Computed values

When Hf4ZrTi3S16 (#164) is calculated with HSE06 hybrid DFT, the calculated maximum bandgap in the neighbourhood of the Fermi energy is 0.936 eV and the calculated energy gap between occupied and unoccupied states is 0.936 eV. We ran r²SCAN+D3(BJ) on TiSnS2Se2 (#156) and found that its calculated maximum bandgap in the neighbourhood of the Fermi energy is 0.348 eV and its calculated energy gap between occupied and unoccupied states is 0.348 eV. Experiment gives undoped NaF (Fm-3m) a band gap of 11.5 eV. We ran DFT (PBE) on Zn substituting for Na in rock-salt NaF (Fm-3m) (1 in 16) and found that its calculated maximum bandgap in the neighbourhood of the Fermi energy is 4.154 eV and its calculated energy gap between occupied and unoccupied states is 0.103 eV. When a neutral cadmium vacancy (V_Cd) (site 1 of 2) in CdZn2Se3 (#156) (48 atoms per supercell) is calculated with vdW-DF-cx, the calculated maximum bandgap in the neighbourhood of the Fermi energy is 1.006 eV and the calculated energy gap between occupied and unoccupied states is 0.000 eV. We ran PBE0@PBE on a neutral nitrogen vacancy (V_N) in a sheet of boron nitride (+1.6% in-plane biaxial strain, 32-atom supercell) and found that its calculated maximum bandgap in the neighbourhood of the Fermi energy is 3.667 eV, its calculated energy gap between occupied and unoccupied states is 1.742 eV, its total spin moment per cell is 1 Bohr magnetons and its maximum spin magnetic moment on a single atom is 0.042 Bohr magnetons. When a neutral hafnium vacancy (V_Hf) in hafnium germanate (#65) (24 atoms per supercell) is calculated with DFT (PBE) (remark: doubtful: the moment doesn't fit the electron count, so bands are partly filled on this k-mesh), the calculated maximum bandgap in the neighbourhood of the Fermi energy is 1.736 eV and the calculated energy gap between occupied and unoccupied states is 0.000 eV. We ran DFT (PBE) on a neutral Cu interstitial in MgZn5O6 (Cm) (36-atom cell) and found that its calculated maximum bandgap in the neighbourhood of the Fermi energy is 1.227 eV and its calculated energy gap between occupied and unoccupied states is 0.000 eV. When SnGe7SSe7 (#6) is calculated with optB88-vdW, the calculated maximum bandgap in the neighbourhood of the Fermi energy is 0.725 eV and the calculated energy gap between occupied and unoccupied states is 0.725 eV. We ran DFT (PBEsol) on a cadmium dopant on a thallium site (Cd_Tl) in thallium hexafluorophosphate (#166) (biaxially strained by -1% in the ordered crystal's own (0001) plane, 1 out of 4) and found that its calculated maximum bandgap in the neighbourhood of the Fermi energy is 2.640 eV and its calculated energy gap between occupied and unoccupied states is 0.474 eV. We ran HSE06@PBE on SnSi4C5 (#156) and found that its calculated maximum bandgap in the neighbourhood of the Fermi energy is 1.835 eV and its calculated energy gap between occupied and unoccupied states is 1.835 eV. In the lab, Si3N4 (γ, spinel, Fd-3m) shows a band gap of 5.05 eV (direct). We ran HSE03 on beta-silicon nitride and found that its calculated maximum bandgap in the neighbourhood of the Fermi energy is 5.444 eV and its calculated energy gap between occupied and unoccupied states is 5.444 eV. We ran r2SCAN meta-GGA on a neutral Na vacancy in NaHS (P21/m) (36-atom cell) and found that its calculated maximum bandgap in the neighbourhood of the Fermi energy is 4.074 eV and its calculated energy gap between occupied and unoccupied states is 0.000 eV. Experimentally, undoped SiC (15R, R3m) has a band gap of 3.0 eV (indirect). We ran SCAN on a neutral carbon vacancy (V_C) (site 4 of 5) in 15R-silicon carbide (40 atoms per supercell) and found that its calculated maximum bandgap in the neighbourhood of the Fermi energy is 0.797 eV and its calculated energy gap between occupied and unoccupied states is 0.040 eV. When Sr8H8Br7Cl (#12) (close dopant pair) is calculated with HSE06@PBE, the calculated maximum bandgap in the neighbourhood of the Fermi energy is 4.841 eV and the calculated energy gap between occupied and unoccupied states is 4.841 eV. When a neutral selenium vacancy (V_Se) (site 2 of 2) in Cd5S3Se2 (#8) (30 atoms per supercell) is calculated with HSE06@PBE, the calculated maximum bandgap in the neighbourhood of the Fermi energy is 1.459 eV and the calculated energy gap between occupied and unoccupied states is 1.459 eV. When GeSi2O6 (C2) is calculated with DFT-LDA, the calculated maximum bandgap in the neighbourhood of the Fermi energy is 4.563 eV and the calculated energy gap between occupied and unoccupied states is 4.563 eV.